compound & space group & system & method & calculated E_g [eV] \\
\hline
trigonal V2Re2STe7 & P3m1 & - & HSE06 & 0.00 \\
rhombohedral Pt3O8 & R-3 & (0001) in-plane biaxial strain of +2% & TM & 0.00 \\
trigonal Ga2P2SnO8 & P-3 & constrained to the In2P2SnO8 lattice & HSEsol & 4.89 \\
orthorhombic Ir4AgCu & Amm2 & +2.4% uniaxial strain parallel to [010] & PBEsol & 0.00 \\
orthorhombic NbNi2Al8 & Immm & (100) in-plane biaxial strain of +4.5% & LDA & 0.00 \\
tetragonal C4H12F2CuN20 & P4nc & - & HISS & 5.00 \\
C10H10AuN2S8 & P-1 & - & HSE06+D3(BJ) & 0.40 \\
rhombohedral Zr3CO & R-3 & - & PBEsol & 0.00 \\